Crystal	Symmetry	Case	Functional	Result	measured
Mo2RhAg	Pmmm	on the lattice of Mo2RhNi	DFT-LDA	calculated E_gap 0.00 eV	-
gadolinium scandium oxide GdScO₃	Pnma, no. 62	uniaxial strain ∥ [001]: -3%, transverse dimensions constant	DFT (r2SCAN)	calculated E_gap 4.49 eV	-
GaSb-I	-	[110], [001] shear strain component = +1.5%	DFT (PBEsol)	energy difference ΔE with respect to the unstrained lattice 0.745 meV per atom; σ_shear 0.568 GPa	-
calcium indium oxide CaIn₂O₄	Fd3̄m, no. 227	-	DD-r2SCANH+SOC	calculated E_gap 4.76 eV	CaIn2O4 (Pnma): band gap 3.2 eV (powder, approximate, RuO2-loaded photocatalyst)